## orthorhombic Zn3SeTe2 (Imm2)
Stillinger-Weber (force field) results
remark: without LO-TO splitting
highest-frequency Γ mode without LO–TO splitting: 311 cm⁻¹

## tetragonal K4OBrI (I4mm)
GGA-PBEsol results
mean atomic volume: 32.3 Å3/atom

## hexagonal V6CoSe2 (P-62m)
AM05 results
electronic DOS in a window of about ±0.2 eV centered on the Fermi energy: 1.109 states/eV per atom

## tetragonal NiAg8 (I4/mmm)
r²SCAN+rVV10 results
heat of formation: 0.09 eV per atom

## ScTl2InCl6 (R3), +1.5% uniaxial strain along [1-100]
MACE-MPA-0 (machine-learned potential) results
mean atomic volume: 34.1 Å3/atom

## monoclinic InGa3AsN3 (Pm)
r2SCAN meta-GGA results
heat of formation: -0.29 eV per atom

## HfAuAg (I4mm)
PET-OMat-S (machine-learned potential) results
remark: without LO-TO splitting
highest-frequency Γ mode without LO–TO splitting: 163 cm⁻¹

## rhombohedral BaTaN2 (R-3m)
r2SCAN meta-GGA results
remark: without LO-TO splitting
highest-frequency Γ mode without LO–TO splitting: 558 cm⁻¹

## trigonal In4P2NSb (P3m1)
r2SCAN meta-GGA results
calculated bandgap: 0.00 eV

## rhombohedral V3Mo2 (R-3m)
SCAN results
remark: doubtful: it includes the strain energy of another functional's geometry
heat of formation: -0.14 eV per atom

## NaHClBr (Cm), +0.75% biaxial strain in the (100) plane
GGA-PBEsol results
static ε_r: 7.7

## tetragonal Sr2Mn2OSe2F2 (I4/mmm)
HSE06 hybrid DFT results
magnetic moment: 0.00 μB/atom

## rhombohedral Te2P2S (R-3m)
rVV10 results
remark: without LO-TO splitting
highest-frequency Γ mode without LO–TO splitting: 315 cm⁻¹

## orthorhombic HfZrGa2 (Amm2)
r2SCAN meta-GGA results
total EPC strength λ: 0.309
electron mean free path at 300 K: 6.678 nm

## rhombohedral YAuTe2 (R-3m)
GGA-PBEsol results
K_0: 38 GPa

## cubic BaSrIn (F-43m)
MS-B86bl results
heat of formation: -0.23 eV per atom

## LaYPd2Ga2 (P-3m1)
vdW-DF2 results
electronic DOS in a window of about ±0.2 eV centered on the Fermi energy: 0.866 states/eV per atom

## orthorhombic Ag2ZnGeS2Te2 (Fmm2)
HISS results
electron band mass: 0.15 mₑ

## D019 WCo3 (P6_3/mmc)
HSEsol results
remark: doubtful; without LO-TO splitting
highest-frequency Γ mode without LO–TO splitting: 337 cm⁻¹

## SnTeS4 (C2/m)
HSE06+D3 results
mean atomic volume: 24.1 Å3/atom

## EuLaPd2Sb2 (P-3m1)
GGA-PBEsol results
lowest zone-center optical phonon frequency (negative if imaginary): -35.72 cm⁻¹

## ScGa4AlP6 (P3m1)
GGA-PBEsol results
lowest zone-center optical phonon frequency (negative if imaginary): 18.11 cm⁻¹
orientationally averaged electronic relative permittivity ε_r,∞: 10.34
isotropically averaged refractive index n(λ → ∞): 3.216
optical birefringence (extraordinary minus ordinary): 0.017

## monoclinic YBS3 (C2/m), +2.25% biaxial strain in the (001) plane, other dimensions held
WC results
calculated bandgap: 1.46 eV

## Sr2HgO2Cl2 (C2/m), -1% biaxial strain in the (001) plane
r2SCAN meta-GGA results
lattice parameter b: 3.934 angstrom
lattice constant c: 7.753 angstrom
ρ: 5.192 g/cm³
average nearest-neighbor distance: 2.436 angstrom